Simulation summary

1T-SnSe2 in P-3m1, +3% biaxial strain in the (0001) plane by r2SCAN+rVV10 → energy relative to the unstrained cell 17.46 meV/atom, mean in-plane stress, positive in tension 3.414 GPa
tetragonal SnTiBa₂O₆ in #123, uniaxially strained by +3% along [001], zero transverse strain by rigid-ion Morse (force field) → energy relative to the unstrained cell 8.361 meV/atom, uniaxial stress, positive in tension 6.329 GPa
orthorhombic GeSi₂ in #44, (001) biaxial strain, ε = -0.8% by GFN1-xTB (tight binding) → energy relative to the unstrained cell 1.136 meV/atom, mean in-plane stress, positive in tension -1.008 GPa
trigonal Sn₂CuAu in #164, -1.5% uniaxial deformation along [11̄00] by DFT-PBE → energy relative to the unstrained cell 0.429 meV/atom, uniaxial stress, positive in tension -0.572 GPa
monoclinic ordered Ge₀.₅Si₂.₅N₄ in #6, uniaxially strained by +3% along [010], zero transverse strain by DFT-PBE → energy relative to the unstrained cell 14.20 meV/atom, uniaxial stress, positive in tension 13.53 GPa
monoclinic Al₂Ga₂InN₅ in #8, uniaxially strained by +2.4% along [001], zero transverse strain by PET-OMat-S (machine-learned potential) → energy relative to the unstrained cell 5.106 meV/atom, uniaxial stress, positive in tension 5.632 GPa
monoclinic Cd₄BeSe₂Te₃ in #8, -2% uniaxial deformation along [001] by DFT-PBEsol → energy relative to the unstrained cell 1.180 meV/atom, uniaxial stress, positive in tension -0.614 GPa
monoclinic Sn₃Ge₈Si₃ in #8, +1.5% uniaxial deformation along [001] by SevenNet-0 (machine-learned potential) → energy relative to the unstrained cell 0.725 meV/atom, uniaxial stress, positive in tension 0.625 GPa
wurtzite Si₀.₅Ge₀.₅, uniaxially strained by +2.4% along [112̄0], zero transverse strain by PET-OMAD-S (machine-learned potential) → energy relative to the unstrained cell 5.022 meV/atom, uniaxial stress, positive in tension 3.127 GPa
trigonal Mo₃Hf₃C₂N₄ in #156, (112̄0) biaxial strain, ε = +1.5% by PET-MAD-S 1.6 (machine-learned potential) → energy relative to the unstrained cell 8.373 meV/atom, mean in-plane stress, positive in tension 8.015 GPa
orthorhombic WVN₂ in #44, (010) biaxial strain, ε = +2% by PET-OMAD-S (machine-learned potential) → energy relative to the unstrained cell 14.31 meV/atom, mean in-plane stress, positive in tension 11.97 GPa
NbTi3O8 in C2/m, +2.4% biaxial strain in the (001) plane, other dimensions held by DFT-PBEsol → energy relative to the unstrained cell 19.39 meV/atom, mean in-plane stress, positive in tension 11.58 GPa
trigonal Ga₃PAsSb in #156, (0001) biaxial strain, ε = +1.5% by PET-OMat-S (machine-learned potential) → energy relative to the unstrained cell 4.364 meV/atom, mean in-plane stress, positive in tension 1.786 GPa
Sb2Ge3O9, sheet, +1.5% uniaxial strain in its plane, at right angles to a shortest lattice vector, other dimensions held by DFT (LDA) → energy relative to the unstrained cell 0.450 meV/atom, uniaxial stress, positive in tension 0.297 N/m
trigonal AgLaOS in #156, +2.25% shear deformation between [11̄00] and [0001] by PET-OMat-S (machine-learned potential) → energy relative to the unstrained cell 0.289 meV/atom, shear stress 0.191 GPa
tetragonal ordered ZnSe₀.₅Te₀.₅ in #115, +2% uniaxial deformation along [110] by PET-MAD-S 1.6+D3(BJ) (machine-learned potential) → energy relative to the unstrained cell 1.387 meV/atom, uniaxial stress, positive in tension 0.933 GPa
monoclinic TiTaV₂C₄ in #13, (100) biaxial strain, ε = +1.5% by PET-OMAD-S (machine-learned potential) → energy relative to the unstrained cell 6.267 meV/atom, mean in-plane stress, positive in tension 7.011 GPa
monoclinic Nb₃TaAs₂P₂ in #8, (010) biaxial strain, ε = +1.5% by PET-OMat-S (machine-learned potential) → energy relative to the unstrained cell 6.159 meV/atom, mean in-plane stress, positive in tension 3.804 GPa
HgPbSe₂, two-dimensional (2D) nanosheet, +1.5% equibiaxial in-plane strain by DFT (LDA) → energy relative to the unstrained cell 3.492 meV/atom, mean in-plane stress, positive in tension 0.973 N/m
Hf2ZrSSe5 in P3m1, +0.8% biaxial strain in the (0001) plane by DFT (LDA) → energy relative to the unstrained cell 1.244 meV/atom, mean in-plane stress, positive in tension 1.149 GPa
HfPtSi in F-43m, +2% biaxial strain in the (110) plane, other dimensions held by PET-MAD-S 1.6 (machine-learned potential) → energy relative to the unstrained cell 17.46 meV/atom, mean in-plane stress, positive in tension 7.143 GPa
RbNiCl3 in P63/mmc, -3% biaxial strain in the (0001) plane by PET-OMat-S (machine-learned potential) → energy relative to the unstrained cell 6.240 meV/atom, mean in-plane stress, positive in tension -1.425 GPa
bct Sn in #139, (110) biaxial strain, ε = -2.4% by DFT (r2SCAN) (remark: doubtful) → energy relative to the unstrained cell 5.811 meV/atom
Ta₂PdS₃Se₃, two-dimensional (2D) nanosheet, uniaxially strained in-plane by +4.8%, normal to a shortest lattice vector by MACE-MPA-0 (machine-learned potential) → energy relative to the unstrained cell 20.24 meV/atom, uniaxial stress, positive in tension 3.776 N/m